First-principles data

With SG4, we obtain for Zr₃Sc₃Ru₂Pt₄ in I4/mmm an energy of formation of -0.91 eV per atom.

Calculations on Sr₂NiAu₃Zn₄ in Amm2 with PBEsol yield an energy of formation of -0.41 eV per atom.

Calculations on TaRh2Cu in P4/mmm with optB88-vdW yield an energy of formation of -0.44 eV per atom.

Calculations on NaLiCu₂S₂ in Imm2 with optB88-vdW yield an energy of formation of -0.78 eV per atom.

Calculations on Cd5Sn3Se8 in R-3m with optPBE-vdW yield an energy of formation of -0.49 eV per atom.

Calculations on MgTiRhGa in F-43m with r2SCAN yield an energy of formation of -0.58 eV per atom.

Calculations on Hf4AuGaN2 in P-6m2 with r2SCAN+SOC yield an energy of formation of -1.21 eV per atom.

Calculations on NbV3Ni8 in Immm with rVV10 (remark: doubtful: it includes the strain energy of another functional's geometry) yield an energy of formation of -0.20 eV per atom.

With r2SCAN, we obtain for Pt₃Pd₆Tl₂Cd in C2/m an energy of formation of -0.20 eV per atom.

With HSE06, we obtain for Zn₂Hg₄Se₃S₃ in P1 an energy of formation of -0.49 eV per atom.

With AM05, we obtain for NiAgCu3Al2 in Cm (remark: doubtful: it includes the strain energy of another functional's geometry) an energy of formation of -0.21 eV per atom.

With PBEsol, we obtain for LaBi₂ in Pnma an energy of formation of -0.76 eV per atom.

With optB88-vdW, we obtain for Au₂InGaTe₄ in P1 (remark: doubtful: it includes the strain energy of another functional's geometry) an energy of formation of -0.14 eV per atom.

With r2SCAN+D4, we obtain for BiSbS3 in Pmn21 an energy of formation of -0.44 eV per atom.

Calculations on SnAs₂Se₄ in R-3m with HSE06 (remark: doubtful: it includes the strain energy of another functional's geometry) yield an energy of formation of -0.12 eV per atom.

Calculations on Sr₃CaSb₄N₄ in Cm with PBEsol yield an energy of formation of -0.55 eV per atom.